First-principles data

orthorhombic HPN2 (100) in P212121, orthorhombic, 9.3 Å slab by DFT (PBEsol) => specific surface energy 2.01 J/m^2
tetragonal MoRhPt (110) in I4mm, tetragonal, 9.7 Å slab by DFT (LDA) (remark: doubtful: it includes the strain energy of another functional's geometry) => specific surface energy 3.12 J/m^2
cubic LiNi2Si (110) in Fm-3m, cubic, 5.8 Å slab by hybrid DFT (HSE06) (remark: doubtful: it includes the strain energy of another functional's geometry) => specific surface energy 1.35 J/m^2
orthorhombic TaAsTe (001) in Immm, orthorhombic, 12.9 Å slab by r²SCAN+SOC (remark: doubtful: it includes the strain energy of another functional's geometry) => specific surface energy 1.13 J/m^2
monoclinic RbMgMnCl6 (100) in C2, monoclinic, 13.0 Å slab by DFT (PBEsol) => specific surface energy 0.14 J/m^2
tetragonal Ti2Ni2Al (100) in P4/mbm, tetragonal, 13.4 Å slab by HSE12s (remark: doubtful: it includes the strain energy of another functional's geometry) => specific surface energy 2.50 J/m^2
tetragonal Ti2Sn (001) in I4/mmm, tetragonal, 18.0 Å slab by hybrid DFT (HSE06) (remark: doubtful: it includes the strain energy of another functional's geometry) => specific surface energy 2.73 J/m^2
tetragonal Ta2NbMo5 (100) in I4/mmm, tetragonal, 11.2 Å slab by hybrid DFT (HSE06) (remark: doubtful: it includes the strain energy of another functional's geometry) => specific surface energy 3.10 J/m^2
monoclinic AuSn3Sb (001) in P21/c, monoclinic, 11.9 Å slab by DFT (PBEsol) => specific surface energy 0.36 J/m^2
Ba6O5F in C2/m, (010) surface, 5.8 Å film by hybrid DFT (HSE06) (remark: doubtful: it includes the strain energy of another functional's geometry) => specific surface energy 1.05 J/m^2
KAuTe2 in P4/mbm, (100) surface, 16.1 Å film by DFT (r2SCAN) => specific surface energy 0.16 J/m^2
orthorhombic NpPt (010) in Cmcm, orthorhombic, 15.4 Å slab by DFT (r2SCAN) (remark: doubtful: it includes the strain energy of another functional's geometry) => specific surface energy 1.05 J/m^2
orthorhombic YNbIr2Sb2 (010) in Pmn21, orthorhombic, 9.0 Å slab by hybrid DFT (HSE06) (remark: doubtful: it includes the strain energy of another functional's geometry) => specific surface energy 1.45 J/m^2
cubic samarium dihydride (111) in Fm-3m, cubic, 9.4 Å slab by DFT (r2SCAN) => specific surface energy 0.57 J/m^2
tetragonal CaNi4Sn2 (101) in I4/mcm, tetragonal, 5.4 Å slab by HSEsol (remark: doubtful: it includes the strain energy of another functional's geometry) => specific surface energy 1.48 J/m^2
trigonal SrBeSbH (11-20) in P3m1, trigonal, 16.8 Å slab by hybrid DFT (HSE06) => specific surface energy 0.75 J/m^2